r²SCAN+rVV10 run on 1L-PtS2 contacted by Al(111) finished: unrelaxed W_sep = 0.700 J/m^2, interfacial separation d_int = 2.433 Å, work function Φ of the contact = 4.079 eV, ΔE_vac on adding the sheet = 1.053 eV
dielectric-dependent PBE0 run on B2Hf2O7/GaP stack (remark: a learned potential made the glass; this method failed its lab check) finished: computed forbidden gap width of the dielectric = 7.322 eV
r²SCAN+rVV10 run on Cu(111)/In2O3(110) (bixbyite type) finished: equilibrium interface separation d_eq = 1.87 Å
DFT (r2SCAN) run on ZnS(110) covered by TiNi finished: interfacial energy σ = -0.02 J/m^2
hybrid DFT (HSE06) run on Co_Ni substitutional defect at the interface between NiSi2(001) and Si(001), 1.69×10¹⁴ cm⁻² (remark: an idealized interface; the same calculation in r2SCAN failed its lab check) finished: electron barrier height = 0.33 eV, hole barrier height = 0.82 eV
r²SCAN+rVV10 run on α-SnWO4(010) with a hexagonal MoN(11-20) overlayer (remark: this method failed a lab check: work of separation) finished: W_sep = 2.07 J/m^2
a dielectric-dependent hybrid+SOC run on junction between Sr0.5Pb0.5Sn0.25Ti0.75O3 and Y0.5La0.5ScO3 on a (001) Y0.5La0.5ScO3 substrate finished: valence band step from Y0.5La0.5ScO3 to Sr0.5Pb0.5Sn0.25Ti0.75O3 = 0.783 eV, computed E_g(Sr0.5Pb0.5Sn0.25Ti0.75O3) = 2.795 eV, computed E_g(Y0.5La0.5ScO3) = 6.313 eV
DFT (r2SCAN) run on Y3Os/SiO2 interface (remark: a learned potential made the glass) finished: effective gate work function φ_m,eff = 3.156 eV, Φ_m of the separated electrode = 2.805 eV